Computed values

formula & symmetry & case & method & remark & result \\
\hline
the gas-phase dissociative electron attachment e⁻ + SiH3(SMe) → SiH3⁻ + SMe & - & - & r²SCAN-D4//ωB97X-D3(BJ) & not checked against measurements & thermochemical threshold energy at 0 K 2.11 eV \\
Sc5Cl8 & C2/m & - & rev-vdW-DF2 & has imaginary modes; open d shells are described poorly without a U & volume 23.5 Å³/atom \\
a-InGaZnO4 obtained at a quenching rate of 270 K ps⁻¹ & - & O atom (neighbours In at 2.09 Å (which has 3 O), In at 2.09 Å (6 O), In at 2.12 Å (6 O); 2.88 Å from the defect) at an O vacancy holding one H (charge 0; as H on metal; the missing O was bonded to 1 In, 1 Ga and 2 Zn; nearest metals Ga at 1.9 Å, Zn at 2.4 Å, Zn at 2.5 Å, In at 2.9 Å and Ga at 3.4 Å) & DFT-r2SCAN & not checked against measurements; a learned potential made the glass; this form is never the stable one in HSE06 & isotropic ¹⁷O hyperfine coupling -49.2 MHz; principal ¹⁷O hyperfine value (smallest in size) -38.3 MHz; principal ¹⁷O hyperfine value (middle in size) -38.9 MHz; principal ¹⁷O hyperfine value (largest in size) -70.3 MHz \\
Al2Ag3La & No. 191 & structure optimized with r2SCAN & r²SCAN+SOC & - & mean Fermi velocity 5.80 ×10⁵ m/s \\